Calculated properties

Crystal	Case	Method	Remark	Result
clean MgO(100) surface	surface Mg atom (bonded to 5 O, and to F of the adsorbate; 0.2 Å above the adsorbate-free surface's top heavy atom; one of 2 alike) beside reacted NF3 (split into FN (on Mg and O) and 2 × F (on Mg)), coverage 0.71 per nm²	PBEsol ΔSCF on r²SCAN+rVV10 geometries	its lab check passed, but had no case like this; other products may be lower	core-level Mg 2p3/2 binding-energy shift (relative to the substrate's own line) 0.56 eV
(101) surface of α-cristobalite SiO2 with a single-silanol density of 4.9 nm⁻²	Mg atom (in C7H9MgO3; bonded to C, and to 3 O of the surface) of the adsorbed product of the step O-Mg(EtCp)* + O3 → O-Mg(EtCpO3)* (earlier: Mg(EtCp)2 binds at O-H and loses EtCp as EtCpH), coverage 0.61 per nm²	r²SCAN ΔSCF on r²SCAN+rVV10 geometries	not checked against measurements; the product may have lower forms	core-level Mg 2p3/2 binding-energy shift (relative to Mg bonded to 10 C in gaseous Mg(EtCp)2) -0.26 eV; initial-state part of the Mg 2p3/2 shift (relative to Mg bonded to 10 C in gaseous Mg(EtCp)2) 0.09 eV; final-state (screening) part of the Mg 2p3/2 shift (relative to Mg bonded to 10 C in gaseous Mg(EtCp)2) -0.35 eV